Computed values

[r²SCAN ΔSCF on r²SCAN+rVV10 geometries] surface-hydroxylated m-ZrO2(-111) (4.5 OH_br/nm²), Si atom (bonded to 4 F, and to 2 O of the surface) of intact adsorbed SiF4, areal coverage of 0.75 per square nanometer (remark: its lab check passed, but had no case like this; a bond of the surface opens): Si 2p3/2 core ionization energy (relative to the vacuum level of the surface with no adsorbate, calibrated using one experimental peak) = 107.96 eV
[DD-r²SCAN] A-lanthanum oxide, Sb-on-La substitution, net spin moment: 1 μB for charge -1, 0 μB for charge -2, metastable defect configuration for charge -2 (remark: one charge is never the lowest (negative U); such values missed their lab check): vertical photoluminescence energy for electron capture at charge -1 = 0.42 eV, vertical photoionisation energy for electron release from charge state -2 = 2.97 eV